DFT results

According to r²SCAN, TiSi2 (space group Cmcm) (C49 structure, axes a < c < b, in tension along [010], other stresses relaxed) has a separation of the titanium–silicon neighbours most extended by the load at 0% applied tensile strain of 2.806 Å, a separation of the titanium–silicon neighbours most extended by the load at 1% applied tensile strain of 2.822 Å, a separation of the titanium–silicon neighbours most extended by the load at 2.5% applied tensile strain of 2.845 Å, a separation of the titanium–silicon neighbours most extended by the load at 5% applied tensile strain of 2.887 Å, a separation of the titanium–silicon neighbours most extended by the load at 7.5% applied tensile strain of 2.930 Å and a separation of the titanium–silicon neighbours most extended by the load at 10% applied tensile strain of 2.976 Å.